WC predicts that Pb2CGe (space group R3m) has a density of states within about 0.2 eV of the Fermi energy of 0.261 states/eV per atom, an avg. Fermi velocity v_F of 5.628 10⁵ m/s, an isotropic shear modulus μ (Hill approximation) of 20.00 GPa, an aggregate Young's modulus Y (VRH) of 53.32 GPa, a C11 of 79.72 GPa and a C12 of 40.51 GPa. vdW-DF predicts that ZnSiO3 (space group C2/m) (remark: doubtful: it includes the strain energy of another functional's geometry) has a formation energy of -2.20 eV/atom. Measurements on ZnSiO3 (phase not stated) find a formation enthalpy of -1262 kJ/mol. optB88-vdW gives Zr2SeTe3 (space group P3m1) a V/N of 30.7 Å³/atom. PBE+D3(BJ) predicts that 1T-PtSe2 (pressurized to 2 GPa) has a unit-cell parameter a of 3.759 Å, a lattice parameter c of 4.704 Å, a ρ of 10.19 g cm⁻³, a mean nearest-neighbour (NN) spacing of 2.518 Å, a minimum distance from Pt to its nearest neighbors of 2.518 Å and a longest Pt–neighbour distance in the first coordination sphere of 2.518 Å. In the lab, PtSe2 (Cd(OH)2 type, P-3m1) at ambient pressure shows a = 3.728, c = 5.081 Å (293 K, X-ray powder diffraction). In the lab, PtSe2 (P-3m1) at ambient pressure shows a density of 9.53 g/cm³. SevenNet-l3i5 (machine-learned potential) gives Hf2GeSiO8 (space group I-4) a formation energy of -2.85 eV/atom. PBEsol gives ZnCdSc4Se8 (space group C2) a ρ of 4.225 g cm⁻³, a mean nearest-neighbour (NN) spacing of 2.519 Å, a unit-cell parameter a of 8.243 Å, a length of lattice vector b of 11.69 Å, a lattice parameter c of 8.075 Å and an angle β between the conventional lattice vectors a and c of 90.77 deg. PBE predicts that CoPtNi (space group Imm2) (+2% biaxial (001) strain at constant perpendicular cell length) has a net magnetic moment μ of 1.00 μB/atom. SevenNet-l3i5 (machine-learned potential) gives LaCuTa2O7 (space group I-4m2) (remark: without LO-TO splitting) a highest Γ-point phonon frequency of 817 cm^-1. PBEsol gives Sc2InN3 (space group Immm) (remark: without LO-TO splitting) a highest Γ-point phonon frequency of 547 cm^-1. PBEsol predicts that Fe2GaO4 (space group Imma) (under biaxial strain of +0.5% in the (100) plane) (remark: doubtful) has a density of states within about 0.4 eV of the Fermi energy of 0.515 states/eV per atom and a DOS spin polarization near E_F of 9.72 %. PBEsol gives VNbO4 (space group Cmmm) a density of states within about 0.2 eV of the Fermi energy of 0.564 states/eV per atom, a DOS spin polarization near E_F of 82.54 % and a maximum atom-resolved spin moment of 1.482 μ_B. rSCAN predicts that Pb2HfTiO6 (space group R3m) (remark: doubtful: it includes the strain energy of another functional's geometry) has a structural energy difference relative to the Amm2 form of -1.67 meV per atom.